{"formula": "MoO2Cl2 adsorbate on a bare α-MoO3(010) slab", "case": "molecular adsorption, coverage 0.77 nm⁻²", "xc": "r²SCAN+rVV10", "closest bonding distance of adsorbate Mo to surface O [angstrom]": 2.76, "largest Mo-O bond length change, adsorbed minus free molecule [angstrom]": 0.013, "largest Mo-Cl bond length change, adsorbed minus free molecule [angstrom]": 0.009}
{"formula": "antiphase boundary on (0 0 1) with displacement vector 1/2[1 -1 0] in L12 Al3Lu", "xc": "PBEsol + Landauer transport", "remark": "the same calculation in r2SCAN missed its lab check on pure metals' clean boundaries", "AR [fΩ m²]": 1.95, "mean electron reflectance [%]": 54.0, "G/A (Landauer) [×10¹⁵ S/m²]": 0.2778}
{"formula": "α-cristobalite SiO2(101) with 4.9 single Si-OH groups per nm²", "case": "etch step (*O)3SiF + HF(g) → (*O)2SiF2 + *OH (HF breaking the Si-O back bond, with a neighbouring group of the surface as the proton's relay), 1.63 nm^2 surface supercell", "xc": "HSE06-D3(BJ)//r²SCAN+rVV10", "remark": "not checked against measurements", "adsorption energy E_ads prior to reaction, with negative values for exothermic adsorption [eV]": -0.62, "energy of the product relative to the separated reactants [eV]": 0.34, "energy change of reaction from isolated reactants to product, best site found [eV]": -0.32}
{"formula": "elementary step CH3CH* + O* → CH3C* + OH* on Rh(211)", "xc": "rev-vdW-DF2", "remark": "not checked against measurements", "ΔE_r (each adsorbed species calculated separately) [eV]": -0.70}